First-principles data

MACE-MPA-0+D3(BJ) (machine-learned potential) predicts that BaSrTeBr2 [P2/m] has a polycrystalline shear modulus in the Voigt-Reuss-Hill approximation of 7.13 GPa, a modulus of elasticity (Hill average) of 18.68 GPa, a maximum zone-centre phonon frequency ω_max of the modelled cell of 139.3 cm⁻¹, a mixing energy relative to Sr2TeBr2 and Ba2TeBr2 in the R-3m structure of 4.678 meV per atom and a ν (Hill average) of 0.310.